compound	space group	method	result
Hf₂InN	R3m	DFT (r2SCAN)	ε2 at 0.5 eV excluding the intraband (Drude) term 22; ε2 at 0.75 eV excluding the intraband (Drude) term 16; ε2 at 1 eV excluding the intraband (Drude) term 21; ε2 at 1.25 eV excluding the intraband (Drude) term 29; ε2 at 1.5 eV excluding the intraband (Drude) term 26; ε2 at 2 eV excluding the intraband (Drude) term 18
Y2ScMgO	P4/mmm	DFT (r2SCAN)	DOS(EF) 0.76 per eV per atom